{"compound": "GaAgCs2Br6", "space_group": "I-42m", "method": "HSEsol", "calculated smallest direct band-gap energy E_g,dir [eV]": 4.29, "crystal density [g/cm3]": 3.77, "energy above the lowest-energy combination of other phases [meV atom⁻¹]": 51}